Simulation summary

Task: estimate the PET-OMat-S (machine-learned potential) result for Ta10SiGe (C2/m) (remark: doubtful).
Answer: energy of mixing ΔE_mix (reference states: Ta5Ge and Ta5Si, both in space group Cmmm) 0.970 meV/atom